Computed values

Formula & Symmetry & System & Functional & Remark & Result \\
\hline
Mg₂Cd₂Zn₃O₇ & R3m & +2.4% (0001) biaxial strain & PBE & doubtful: the gap is so narrow that the bands may be inverted & hole mass (harmonic mean over directions) 0.511 m_e \\
Ba2YInSe5 & Cmc21 & +4.5% biaxial strain in the (001) plane, other dimensions held & PBEsol & - & hole mass (harmonic mean over directions) 0.564 m_e; mean in-plane stress, positive in tension 3.297 GPa \\
NaLiTa₂O₆ & R3 & - & PBE & - & hole mass (harmonic mean over directions) 2.597 m_e; shear modulus (Hill average) 71.63 GPa; Young's modulus (Hill average) 175.6 GPa; elastic constant C11 204.5 GPa; elastic constant C12 41.05 GPa \\
Pb₃AsPO₈ & R3m & at a pressure of 4 GPa & LDA & doubtful & hole mass (harmonic mean over directions) 1.498 m_e \\
In₂GaAlO₆ & Cm & - & PBEsol & doubtful & hole mass (harmonic mean over directions) 2.013 m_e \\
YAl₅N₆ & P3m1 & - & PBE & - & hole mass (harmonic mean over directions) 0.934 m_e \\
BaSrHfPbO₆ & Pmm2 & - & PBE & doubtful & hole mass (harmonic mean over directions) 1.283 m_e \\
Sb4S3Se3 & P21/m & +1% biaxial strain in the (001) plane & r2SCAN+D3(BJ) & - & hole mass (harmonic mean over directions) 0.904 m_e; energy relative to the unstrained cell 1.139 meV/atom; mean in-plane stress, positive in tension 0.734 GPa \\